Q: What does rVV10 give for a 2D sheet of PtPd2Te3Se3 (R3) (2-layer slab) (remark: doubtful)?
A: The WF is 4.60 eV.

Task: estimate the HSE06 result for Mg2Ge (P-62m) (remark: doubtful: it includes the strain energy of another functional's geometry).
Answer: formation energy per atom -0.24 eV per atom
Experimentally, Mg2Ge (cubic, Fm-3m) has a formation enthalpy of -115.2 kJ/mol (298 K).